Computed values

A slab model of the (110) surface of KCl (about 9 Å thick) was studied in PBEsol+D3(BJ), where its computed smallest direct gap equals 4.479 eV.
Within MEAM (force field), the (100) surface of Li4Mg in C2/m (6.8 Å film) is found to have a surface energy of 0.42 J/m².
Within PBEsol, CoCu3 in Pm-3m is found to have a net magnetic moment of 0.30 μB per atom.
A neutral O vacancy (4-fold site) in monoclinic LiYO2 in P21/c (32-atom cell, from the pure elements) was studied in MACE-MPA-0 (machine-learned potential), where its formation energy equals 6.47 eV.
A (11-20) slab of GaCuPCl in R3m (5.8 Å film) was studied in PBE, where its ionization potential equals 5.52 eV.
Within PBEsol, a neutral Te-on-S antisite defect (site 3 of 3) in a sheet of ordered HfTe1.5S1.5 (under +1% of biaxial strain in its plane, 32-atom cell) is found to have a height between the outermost atoms of 6.398 Å, a mean outward shift of the defect site's first shell of neighbours of 0.119 Å and a largest shift of a host atom of 0.273 Å.
A (010) slab of AlGa2P3 in Imm2 (11.7 Å film) was studied in PBE, where its ionization potential equals 5.51 eV.
Within PBE, CdZn4SSe2Te2 in Cm is found to have a formation energy of -0.59 eV per atom.
Si replacing Ga (site 2 of 2) in Ga2In2P3As in R3m (1 in 8) was studied in vdW-DF-C09, where its computed gap between filled and empty levels equals 0.000 eV.
A (11-20) slab of Y2CH2 in P-3m1 (5.4 Å film) was studied in revPBE, where its density of states within about 0.2 eV of the Fermi level equals 0.246 states/eV per atom.
Within PBEsol, ZrGeSi4N8 in Pm is found to have a hole mass (harmonic mean over directions) of 1.295 m_e.
Mg2AgAu in P4/mmm was studied in WC (remark: doubtful: it includes the strain energy of another functional's geometry), where its energy of mixing from MgAu and MgAg in the Pm-3m structure equals -6.038 meV/atom.
A (110) slab of rock-salt ZnO (10.7 Å film) was studied in PBE, where its surface energy equals 1.38 J/m².
Within optB86b-vdW, a (11-20) slab of Sn2GeSeTe2 in P3m1 (6.4 Å film) is found to have an ionization potential of 4.91 eV.
Within PBE+D3(BJ), I replacing Se (site 2 of 3) in Mo2W2S5Se3 in P3m1 (11.1% I) is found to have a lattice constant a of 3.202 Å, a lattice constant c of 24.81 Å, a mean distance from the doped site to its 3 nearest neighbours of 2.779 Å and a change in volume per atom of 0.953 %.
Within PBE, In4As3Sb in I-42m is found to have a computed band gap of 0.00 eV.
Within PBEsol, Zr4CN3 in Pm-3m (remark: doubtful) is found to have a density of states within about 0.4 eV of the Fermi level of 0.296 states/eV per atom.
Within PBE, CrRbKF6 in F-43m is found to have a largest spin moment on one atom of 1.993 μB.
Within HSE06@PBE, a slab model of the (11-20) surface of AlGaPSb (about 8 Å thick (on the ordered crystal's own axes)) is found to have a computed smallest direct gap of 1.739 eV.
Within PET-OMAD-S (machine-learned potential), InSc3GaYN6 in Cm is found to have a volume of 11.7 Å³ per atom.
Within PBEsol, Ti2PbSrO6 in I-42m is found to have a formation energy of -2.84 eV per atom.
Ge replacing Al (site 2 of 3) in GaAl3Be2O8 in Pm (1 in 9) was studied in PET-OMat-S (machine-learned potential), where its substitution energy equals 4.68 eV.
Within PET-MAD-S 1.6 (machine-learned potential), the (001) surface of beta-WB in Cmcm (9.3 Å film) is found to have a surface energy of 3.53 J/m².
Mo2WCoSi8 in Immm was studied in PBEsol, where its density equals 7.039 g/cm³, its mean distance to the nearest neighbour equals 2.533 Å, its lattice constant a equals 4.495 Å, its lattice constant b equals 7.721 Å, its lattice constant c equals 8.963 Å and its mean distance from W to its 10 nearest neighbours equals 2.616 Å.